| Crystal | System | Functional | Remark | Valence band maximum relative to the vacuum above [eV] | Conduction band minimum relative to the vacuum above [eV] |
|---|---|---|---|---|---|
| 5-layer WS2 slab with the stacking sequence AbA BcB AbA CaC AcA | sites lettered from the bottom, anions in capitals | DFT-LDA | not checked against measurements | -5.181 | -4.277 |